Computed values

When F on O's site next to Nb on Zr's site in monoclinic ZrO2 (P21/c) (charge +1, spin 1/2, on the O site with 3 Zr at a mean 2.09 Å, about C1 symmetry, nucleus: Zr with 7 O at 2.05 to 2.29 Å, 3.37 Å from the atom with the most spin) is calculated with PBEsol on HSE06 geometries, the N↑ − N↓ in the atom's Voronoi cell is 0.003 electrons.

We ran r2SCAN+rVV10 on the reaction Mg-O + HCl → Mg-Cl + H-O of one molecule with one Mg-O bond in amorphous MgSiO3 (at one 1.91 Å bond picked for a low transition state, with the attacked Mg bonded to 5 O, and the leaving O to 1 Si and 2 Mg at angles of 88° and 170° to the bond, in the product) (remark: a learned potential made the glass; other bonds change too; the molecule falls apart with no barrier; the attacked bond doesn't fully break) and found that its partial charge of the attacked magnesium from Bader analysis is 1.71 e, its q_Bader(leaving O) is -1.54 e, its q_Bader(Cl of the molecule) is -0.83 e and its transferred-H Bader charge is 0.67 e.

When inward diffusion of boron at the Al-terminated (110) face of γ-TiAl (indices of the four-atom cell, 1.5 B atoms/nm², from its most stable site on the surface to that up to 2.15 Å deep) is calculated with RPBE on rescaled rev-vdW-DF2 geometries (remark: not checked against measurements), the overall classical barrier height (ZPE excluded) is 1.07 eV.

We ran HSE06 hybrid DFT on Mg incorporated on the Si sublattice neighboring antisite Si on the C sublattice in 4H-SiC (4H polytype, charge -1, spin 1/2, on the quasi-cubic site of C and the quasi-cubic site of Si, about C3v symmetry, nucleus: Si with 3 Si at 2.17 Å and 1 Mg at 2.40 Å, part of the defect and with the most spin) (remark: the isotropic part lacks core polarization) and found that its ²⁹Si HFC Axx (principal value of smallest magnitude) is -229 MHz, its middle principal silicon-29 HFC value by magnitude is -229 MHz and its ²⁹Si A-tensor eigenvalue of greatest magnitude is -416 MHz.

When a Zn atom (bonded to 4 O; 3.20 Å from the defect) at two interstitial H from a split H2 (charge 0; as one H on metal and a hydroxyl; the metals nearest to either H are Zn at 1.7 Å, Zn at 1.8 Å, Ga at 2.3 Å, Zn at 2.5 Å and In at 2.7 Å) in amorphous indium gallium zinc oxide with an atomic ratio of In:Ga:Zn = 1:3:6 is calculated with r2SCAN meta-GGA (remark: such values missed their lab check; a learned potential made the glass; the sign means little, as η is near 1), the ⁶⁷Zn NMR quadrupolar coupling parameter C_Q is -14.5 MHz and the quadrupolar asymmetry parameter ηQ is 0.94.

When a free-standing (001) slab of monoclinic (P21/c) Hf0.5Zr0.5O2 with 6 cation layers (alternate Hf and Zr planes, 2×1 cell, no passivation, 2 Lu for Hf and 1 V_O per 53 Å² of cell area, dopants in the topmost cation layer of the face with the lower vacuum level before doping) is calculated with r2SCAN on r2SCAN+rVV10 geometries (remark: the same calculation in r2SCAN+rVV10 missed its lab check), the ΔE_seg(Lu) relative to the middle of the film, < 0 if favorable is -0.543 eV per Lu.

We ran HSE06 hybrid DFT on C incorporated on the N sublattice neighboring C incorporated on the N sublattice in 2H-AlN (charge -1, spin 1/2, about Cs symmetry, nucleus: Al with 3 N at 1.90 to 1.91 Å and 1 C at 1.96 Å, 4.71 Å from the atom with the most spin) (remark: the isotropic part lacks core polarization) and found that its a_iso(²⁷Al) is 65.8 MHz and its b(²⁷Al) = (A∥ − A_iso)/2 is 10.3 MHz.

We ran transition-state theory on r2SCAN+rVV10 on a single Pd atom adsorbed at a close-packed step of Al(100) (remark: this method missed its lab check on barriers) and found that its k_hop,down per path (T = 25 °C) is 1.8e-11 s⁻¹, its k_hop,down per path (T = 100 °C) is 8.6e-07 s⁻¹, its k_hop,down per path (T = 250 °C) is 0.18 s⁻¹ and its k_hop,down per path (T = 400 °C) is 160 s⁻¹.

When layered hexagonal phase of AlN containing calcium at 16.7% and zirconium at 16.7% of the cation sites, constrained to stay flat (on a wurtzite-phase (0001) template at -1% epitaxial strain, single quasirandom Al32Ca8Zr8N48 supercell) is calculated with HSE06 on r2SCAN+rVV10 geometries (remark: not checked against measurements), the energy relative to the wurtzite film is 362.1 meV per formula unit.

When gaseous In(hfac) (name: (hexafluoroacetylacetonato)indium) is calculated with binary-encounter-Bethe (BEB) theory on G0W0 levels//ωB97X-D3(BJ) (remark: not checked against measurements), the Maxwellian-averaged ionization rate coefficient at an electron temperature of 2 eV is 3.3e-16 m³/s, the Maxwellian-averaged ionization rate coefficient at an electron temperature of 3 eV is 2.7e-15 m³/s, the Maxwellian-averaged ionization rate coefficient at an electron temperature of 5 eV is 1.9e-14 m³/s and the Maxwellian-averaged ionization rate coefficient at an electron temperature of 10 eV is 1.1e-13 m³/s.

When the band of the twist of NH2 bonded to Hf and Si (mixed with the wag of NH2 bonded to Hf and Si; the higher in wavenumber of 2 such; one mode per cell) at the reacting site after the step N-HfCl(NH2)2* + NH3 → N-Hf(NH2)3* + HCl (earlier: HfCl4 binds at N-H and loses Cl as HCl, then NH3 replaces the grafted group's Cl with NH2, releasing HCl (twice)) on β-Si3N4(0001) with 6.0 NH2/nm² and 6.0 NH/nm² (cell area 1.5 nm²) is calculated with rev-vdW-DF2 (remark: such values missed their lab check in r2SCAN+rVV10; the product may have lower forms), the vibrational frequency in the harmonic approximation is 1011 cm⁻¹.

We ran DD-PBE0 on HSE06 geometries on Y incorporated on the La sublattice neighboring H at an interstitial site in hexagonal La2O3 (Q = 0, S = 1/2, point group ~Cs) (remark: this charge is never the stable one) and found that its integrated spin density summed over all H sites is 0.64 electrons, its integrated spin density summed over all La sites is 0.00 electrons, its integrated spin density summed over all O sites is 0.36 electrons and its integrated spin density summed over all Y sites is 0.00 electrons.

When Mn incorporated on the Ga sublattice neighboring a N vacancy defect in hexagonal GaN (defect charge +1, total spin 2, approximate point group Cs) is calculated with PBEsol on HSE06 geometries, the integrated spin density summed over all Ga sites is 0.22 electrons, the integrated spin density summed over all Mn sites is 3.54 electrons and the integrated spin density summed over all N sites is 0.24 electrons.

When an O atom (bonded to 3 In and 1 Zn; 3.16 Å from the defect) at interstitial H (charge -1; as H on metal; nearest metals In at 1.8 Å, Zn at 2.1 Å, Ga at 2.7 Å, Zn at 3.1 Å and Ga at 3.5 Å) in amorphous indium gallium zinc oxide with an atomic ratio of In:Ga:Zn = 3:2:1 is calculated with LAK on r2SCAN geometries (remark: such values missed their lab check; a learned potential made the glass; usually not the lowest form at this charge), the NQCC C_Q for ¹⁷O is 2.11 MHz.

When the vapor-phase protolysis Si(CH3)2(N(CH3)2)(OH) + H2O → Si(CH3)(N(CH3)2)(OH)2 + CH4 is calculated with ωB97X-D3(BJ), the reaction entropy change ΔS at 298 K and a pressure of 1 bar is -10.5 J/(mol K) and the ΔZPE of reaction is 2.8 kJ/mol.

When cleavage along a (0001) plane doped with Ni at Ru sites in hexagonal Ru (No. 194) (3.95 Ni atoms/nm² (1 per 4 primitive surface cells), charge-neutral supercell, cleaved between atomic layers 2.13 Å apart) is calculated with r2SCAN meta-GGA, the unrelaxed E_sep (opening δ = 2.2 Å) is 5.052 J/m2 and the unrelaxed cleavage energy at full separation is 5.531 J/m2.

When W incorporated on the Hf sublattice neighboring H at an interstitial site in monoclinic HfO2 (No. 14) (total spin moment of 1 μB in the +2 charge state and 2 μB in the +1 charge state, with a metastable structure in the +1 charge state) is calculated with HSE06 hybrid DFT (remark: the pair isn't bound at some charges; the host also self-traps holes; from an extrapolated curve; such barriers missed their lab check, and real ones can be far lower), the classical hole capture barrier at charge +1 from the configuration coordinate diagram is 1.44 eV.

When an ordered monolayer of the phosphonic acid C10H6F17O3P (R-PO(OH)2 → RPO3H* + ½ H2, R = 1H,1H,2H,2H-perfluorodecyl) on Co(0001) (clean surface) (surface density 2.72 molecules per nm², 1 in each cell) is calculated with rev-vdW-DF2 (remark: not checked against measurements; uncertain by about 0.2 μB), the m_spin(coated FM slab) − m_spin(uncoated FM slab) is 0.0 μB per molecule.

When a regular As-As bond near the Al2O3/As-terminated GaAs(001) interface (1.5 Å into the GaAs from interface 2, the lower As-terminated (001) face of GaAs against Al2O3, total charge +1, reaction: among the atoms of As-H-As, a step that breaks As-H, As-As and O-Al and forms As-As, As-Al and O-H) is calculated with r2SCAN meta-GGA (remark: one path at one site in one model; a more direct path may be much lower; an end point may not be fully relaxed; more than one step, with one saddle converged; the products have a lower arrangement; not checked against measurements), the reverse barrier is 0.41 eV.

When polar orthorhombic HfO2 (space group Pca2_1) with 3.12% of the cations replaced by Sr and 6.25% by Nb (0 GPa, Hf29Nb2SrO64 quasirandom supercell, single configuration) is calculated with r2SCAN meta-GGA (remark: not checked against measurements), the bulk modulus K (VRH) is 208 GPa and the Hill-averaged shear modulus is 111 GPa.

We ran r2SCAN meta-GGA on an In atom (with a share of the trapped electrons; neighbours O at 2.11, 2.15, 2.15 and 2.21 Å; nearest metal In at 2.86 Å; 3.98 Å from the defect) at interstitial H (charge -1; as a hydroxyl; nearest metals In at 2.5 Å, In at 2.6 Å, In at 2.8 Å, In at 3.0 Å and In at 3.3 Å) in amorphous indium gallium oxide with an atomic In:Ga ratio of 3:1 (remark: such values missed their lab check, which had only other elements; a learned potential made the glass; it may ionize in a larger cell; metals trap two of the electrons, and in HSE06 such forms are almost never as stable as charge +1) and found that its C_Q (e²qQ/h) of ¹¹⁵In is 238 MHz and its quadrupolar asymmetry parameter ηQ is 0.58.

When vanadium incorporated on the Ti sublattice in anatase (TiO2) (M_tot = 1 μ_B at q = 0, M_tot = 2 μ_B at q = -1) is calculated with HISS (remark: the carrier changes its orbital on the way; the host also self-traps holes; such barriers missed their lab check, and real ones can be far lower), the Marcus barrier height for hole trapping at the defect with charge -1 is 0.88 eV.

We ran r2SCAN ΔSCF on r2SCAN+rVV10 geometries on a surface O atom (bonded to 2 H and In; donating 2 H bonds to O; 0.9 Å above the adsorbate-free surface's top heavy atom) beside reacted HCOOH (split into CHO2 (on In) and H (on O)) on hydroxylated (111) surface of bixbyite-type In2O3 with a bridging OH coverage of 3.4 nm⁻² (areal coverage of 0.56 per square nanometer) (remark: other products may be lower) and found that its O 1s binding energy (referenced to the vacuum level of the adsorbate-free surface, calibrated to one measured line) is 537.76 eV, its XPS chemical shift of O 1s from the substrate component is 3.89 eV, its O 1s BE shift from the substrate line (initial-state part only) is 1.90 eV and its final-state component of the O 1s CLS (referenced to the substrate line) is 1.99 eV.

We ran DD-RSH-CAM on Ge incorporated on the Al sublattice in cubic ordered AlSb0.125As0.875 (No. 216) (ordered alloy, 16e site, 3 As + 1 Sb neighbours at a mean 2.49 Å) and found that its shortest Ge–As separation, defect charge +1 is 2.46 Å, its Ge displacement from the ideal lattice site, charge state +1 is 0.03 Å, its shortest Ge–As separation, defect charge 0 is 2.51 Å and its Ge displacement from the ideal lattice site, charge state 0 is 0.06 Å.

We ran optB86b-vdW on parallel-stacked bilayer MoS2 along the AbA BcB → AbA CaC sliding path (strain: -2% biaxial, stacking order: bottom → top, anions: uppercase) (remark: not checked against measurements) and found that its peak interlayer shear stress τ_max is 481 MPa.

When an O vacancy defect near the interface of an amorphous SiO2 film with a β-Ga2O3(-201) substrate (6.1 Å into the β-Ga2O3 from interface 2, at a site bonded to 4 Ga, Fermi level at the VBM of β-Ga2O3, against O2 molecules) is calculated with r2SCAN meta-GGA (remark: one site in one model; not checked against measurements), the ΔEf, charge state +1 is 2.84 eV and the ΔEf, charge state 0 is 4.60 eV.

When the gas-phase ligand exchange IrCl(CO)3 + SiH2Cl2 → IrH(CO)3 + SiHCl3 is calculated with CCSD(T)//ωB97X-D3(BJ) (remark: not checked against measurements; its basis overbinds saddles with such heavy atoms, so the barrier is probably too low), the 298 K enthalpy of the transition structure for elementary step 1 of 2 on the singlet PES relative to infinitely separated reactants is 17.4 kJ/mol.

We ran DFT (PBEsol) on the band of the bend of OH bonded to two Hf (mixed with the Hf-O stretch of OH bonded to two Hf; the lower in wavenumber of 2 such; one mode per cell) at the reacting site after the step Hf-O-H* + HfCl4 → Hf-O-HfCl3* + HCl (earlier: HfCl4 binds at O-H and loses Cl as HCl, then H2O replaces the grafted group's Cl with OH, releasing HCl (three times)) on alpha-cristobalite SiO2 (101) surface carrying 4.9 × 10¹⁴ single silanols/cm² (cell area 1.6 nm²) (remark: not checked against measurements; the product may have lower forms) and found that its infrared band strength per cell for out-of-plane polarisation is 75 km/mol.

When CH4 on the Si(100)-(2×1):Br surface, one Br on every dimer atom (molecular adsorption, coverage 0.85 nm⁻²) is calculated with ωB97M-V//r2SCAN+rVV10 (remark: not checked against measurements), the Ead (negative values indicate attraction to the surface) is -0.14 eV.

We ran B3LYP-D4/C-PCM on the first intermediate in the aqueous cleavage of the Si-O bond of Si(OH)3-OH by HF2⁻ (4 further explicit waters, etchant at 1 mol/L, associative path; at this point: adduct) and found that its Si–O_LG distance (LG: leaving group) is 1.680 Å, its interatomic distance between Si and F in the new bond is 1.756 Å and its angle of the new bond relative to the bond to the leaving group is 90 °.

We ran ωB97M-V//r2SCAN+rVV10 on W(NtBu)2(NMe2)2 adsorbed on Ge(100)-(2×1), with one OH and one H on each dimer, and every OH on the same side of the row (molecular adsorption, coverage 0.39 nm⁻²) (remark: not checked against measurements) and found that its Ead (negative values indicate attraction to the surface) is -0.94 eV.

We ran PBEsol ΔSCF on r2SCAN geometries on Al at a substitutional site neighboring Al at a substitutional site in cubic C (No. 227) (charge 0, atom: Al with 9 C at 1.77 to 2.15 Å and 1 Al at 2.21 Å, part of the defect) (remark: such values missed their lab check, which had only other elements; one k-point can split like atoms by about 0.3 eV) and found that its Al 2p core-level binding energy shift relative to substitutional Al on the C site in charge state -1 is 4.11 eV.